Simulation summary

Compound; Symmetry; Theory; Result
Sn3WO6; C2/c; r2SCAN+rVV10; "ρ_calc 6.50 g/cc; decomposition energy ΔEd (compound minus competing phases) 35 meV per atom; crystal binding energy relative to isolated atoms 5.39 eV/atom"
Cu2WO5; C2/m; r2SCAN meta-GGA; "modulus of rigidity 20 GPa; Young's modulus 55 GPa"
ZrTe4; P21/m; r2SCAN meta-GGA; average volume per atom 35.8 A^3/atom
Ho2SeS2; Fddd; HSE06 hybrid DFT; average volume per atom 26.6 A^3/atom